When the 99Ru Mössbauer spectrum of BaRu(AsO4)2 (P-3, no. 147) is calculated with r2SCAN, the isomer shift against Ru metal (Ru) is -0.27 mm/s, the quadrupole coupling (Ru) is 1.49 mm/s, the field gradient Vzz (Ru) is 19.2 ×10²¹ V/m² and the field gradient's asymmetry (Ru) is 0.48.
When C15H12N4 (P-1, no. 2) is calculated with r2SCAN+rVV10, the elastic constant (C45) is -0.6 GPa, the elastic constant (C46) is -2.0 GPa and the elastic constant (C56) is 1.0 GPa.
We ran r2SCAN on Y6AgGe2 (P-62m) and found that its volume is 26.5 Å³ per atom.
When ordered K1.5Na0.5ZnGe (Pm, no. 6) is calculated with r2SCAN, the quadrupole coupling size (Zn) is 40.9 MHz and the highest NQR line (Zn) is 12.2 MHz.
We ran r2SCAN+rVV10 on AgCuSb2Se4 (C2, no. 5) and found that its bulk modulus is 37 GPa.
When CrVO4-type VPO4 (Cmcm) is calculated with r2SCAN+U, the shear modulus is 69.0 GPa, the Young's modulus is 173 GPa, the Poisson ratio is 0.26, the density is 3.75 g/cm³, the hydrostatic bulk modulus is 109 GPa and the universal anisotropy index is 0.63.
We ran r2SCAN+U on Ag2Mn3V3O12 (C2/c, no. 15) and found that its elastic constant (C46) is -1.6 GPa.
We ran r2SCAN on La2RhZn (P2/m, no. 10) and found that its formation energy is -0.52 eV per atom.
We ran HSE06 on C8H4N4S2 (P2_1/c, no. 14) and found that its calculated band gap is 2.69 eV.
We ran r2SCAN on Pt2Cu3Au (P4/mmm, no. 123) and found that its states at the Fermi level per eV per atom of its element (Pt 5d) is 0.50, its states at the Fermi level per eV per atom of its element (Cu 3d) is 0.21 and its states at the Fermi level per eV per atom of its element (Au 5d) is 0.051.
When scandium carbodiimide (C2/m, no. 12) is calculated with r2SCAN, the hole mass (at 2° from the normal to the ab plane) is 0.64 m_e, the hole mass (along b) is 2.1 m_e and the hole mass (at 2° from a) is 10 m_e.
When K3B6O10Br (R3m, no. 160) is calculated with r2SCAN, the mean Bader basin volume (K) is 19.6 Å³, the mean Bader basin volume (B) is 1.4 Å³, the mean Bader basin volume (O) is 15.0 Å³ and the mean Bader basin volume (Br) is 43.9 Å³.
We ran r2SCAN on KLiInF5 (C2/c) and found that its energy above hull is 13 meV/atom, its cohesive energy is 4.14 eV/atom and its density is 3.43 g/cm³.
We ran r2SCAN on Ba7In4 (P-6m2, no. 187) (remark: metallic, and in good metals electrons carry most of the heat) and found that its bulk over shear modulus is 3.13, its longitudinal sound speed is 2.37 km/s, its transverse sound speed is 1.12 km/s, its mean sound speed is 1.26 km/s, its Debye temperature is 105 K and its minimum lattice thermal conductivity is 0.20 W/(m K).
We ran r2SCAN on BaMgH4 (Cmcm) and found that its electron density of states mass is 1.3 m_e, its effective density of conduction states at 300 K is 3.5e+19 per cm³, its distance to the next conduction band is 0.45 eV, its hole mass is 0.61 m_e, its hole density of states mass is 0.60 m_e and its effective density of valence states at 300 K is 1.2e+19 per cm³.
We ran r2SCAN on PtCuAl (C2/m, no. 12) and found that its mean Bader basin volume (Pt) is 23.4 Å³, its mean Bader basin volume (Cu) is 11.9 Å³ and its mean Bader basin volume (Al) is 5.4 Å³.
We ran r2SCAN on Y3WB7 (Cmcm, no. 63) and found that its elastic constant (C44) is 168 GPa, its elastic constant (C55) is 192 GPa and its elastic constant (C66) is 164 GPa.
We ran r2SCAN on Sc5SiS4 (I4/m, no. 87) (remark: metallic, and in good metals electrons carry most of the heat) and found that its electronic thermal conductivity by Wiedemann Franz at 300 K is 33 W/(m K), its bulk over shear modulus is 1.54, its longitudinal sound speed is 7.26 km/s, its transverse sound speed is 4.28 km/s, its mean sound speed is 4.74 km/s, its Debye temperature is 536 K and its minimum lattice thermal conductivity is 1.3 W/(m K).
We ran r2SCAN+rVV10 on C20H14Cl2 (P2_1/c, no. 14) and found that its distance to the next valence band is 0.03 eV.
When RaSi(PO4)2 (C2/m, no. 12) is calculated with r2SCAN, the calculated least direct gap with spin-orbit coupling is 5.93 eV.
When NaLiPo (P4/nmm, no. 129) is calculated with r2SCAN+rVV10, the hole mass (in the ab plane) is 0.45 m_e and the hole mass (along c) is 1.6 m_e.
We ran r2SCAN+rVV10 on Am2Bi (I4/mmm, no. 139) and found that its interband ε2 (0.5 eV) is 39, its interband ε2 (0.75 eV) is 31, its interband ε2 (1 eV) is 17, its interband ε2 (1.25 eV) is 12, its interband ε2 (1.5 eV) is 10 and its interband ε2 (2 eV) is 8.3.
We ran r2SCAN on NaBaB5O9 (P2_1/c, no. 14) and found that its electrons per atom (filled shells, Ba 5p) is 5.9, its band centre from the valence band top (filled shells, Ba 5p) is -9.98 eV, its electrons per atom (filled shells, B 2p) is 1.1, its band centre from the valence band top (filled shells, B 2p) is -4.98 eV, its electrons per atom (filled shells, O 2p) is 5.0 and its band centre from the valence band top (filled shells, O 2p) is -2.89 eV.
When CrNi14Rh (Amm2, no. 38) is calculated with r2SCAN, the site moments (Cr) is 2.52 μB and the site moments (Rh) is 0.34 μB.